{"formula": "ordered Ta₀.₅Nb₀.₅C", "sg": "#166", "case": "single silver impurity atom", "xc": "DFT-r2SCAN", "solution enthalpy ΔH_sol of silver [eV]": 4.35, "heat of solution of silver at its solubility limit [eV]": 4.35, "relaxation volume of the Ag solute [Å³]": 3.4}
{"formula": "Ti₂SiC MAX phase", "case": "single silver impurity atom", "xc": "DFT-r2SCAN", "solution enthalpy ΔH_sol of silver [eV]": 1.15, "heat of solution of silver at its solubility limit [eV]": 1.15, "relaxation volume of the Ag solute [Å³]": 6.9}
{"formula": "titanium niobium nitride Ti₃NbN₄", "sg": "#221", "case": "single silver impurity atom", "xc": "DFT-r2SCAN", "solution enthalpy ΔH_sol of silver [eV]": 3.18, "heat of solution of silver at its solubility limit [eV]": 3.18, "relaxation volume of the Ag solute [Å³]": 5.6}
{"formula": "Zr6C5", "sg": "C2/m", "case": "dilute Ag solute", "xc": "DFT-r2SCAN", "solution enthalpy ΔH_sol of silver [eV]": 3.38, "heat of solution of silver at its solubility limit [eV]": 3.39, "relaxation volume of the Ag solute [Å³]": 15.7}
{"formula": "Ti₃SiN", "sg": "#63", "case": "single silver impurity atom", "xc": "DFT-r2SCAN", "solution enthalpy ΔH_sol of silver [eV]": 0.61, "heat of solution of silver at its solubility limit [eV]": 0.64, "relaxation volume of the Ag solute [Å³]": 6.2}
{"formula": "hafnium nitride Hf₆N₅", "sg": "#12", "case": "single silver impurity atom", "xc": "DFT-r2SCAN", "solution enthalpy ΔH_sol of silver [eV]": 2.91, "heat of solution of silver at its solubility limit [eV]": 2.91, "relaxation volume of the Ag solute [Å³]": 2.8}
{"formula": "Ta4SiC2", "sg": "Cmcm", "case": "dilute Ag solute", "xc": "DFT-r2SCAN", "solution enthalpy ΔH_sol of silver [eV]": 1.42, "heat of solution of silver at its solubility limit [eV]": 1.42, "relaxation volume of the Ag solute [Å³]": 5.1}
{"formula": "niobium aluminum carbide Nb₃AlC₂", "sg": "#194", "case": "single silver impurity atom", "xc": "DFT-r2SCAN", "solution enthalpy ΔH_sol of silver [eV]": 0.98, "heat of solution of silver at its solubility limit [eV]": 0.98, "relaxation volume of the Ag solute [Å³]": 4.1}
{"formula": "V₃SiC", "sg": "#63", "case": "single silver impurity atom", "xc": "DFT-r2SCAN", "solution enthalpy ΔH_sol of silver [eV]": 1.59, "heat of solution of silver at its solubility limit [eV]": 1.59, "relaxation volume of the Ag solute [Å³]": 6.3}
{"formula": "orthorhombic MoGe₂", "case": "single silver impurity atom", "xc": "DFT-PBEsol", "solution enthalpy ΔH_sol of silver [eV]": 2.01, "heat of solution of silver at its solubility limit [eV]": 2.01, "relaxation volume of the Ag solute [Å³]": 7.1}
{"formula": "AlB2-type NbB2", "sg": "P6/mmm", "case": "dilute Ag solute", "xc": "DFT-r2SCAN", "solution enthalpy ΔH_sol of silver [eV]": 2.95, "heat of solution of silver at its solubility limit [eV]": 2.95, "relaxation volume of the Ag solute [Å³]": 2.8}
{"formula": "titanium carbide Ti₄C₃", "sg": "#12", "case": "single silver impurity atom", "xc": "DFT-r2SCAN", "solution enthalpy ΔH_sol of silver [eV]": 3.72, "heat of solution of silver at its solubility limit [eV]": 3.72, "relaxation volume of the Ag solute [Å³]": 18.7}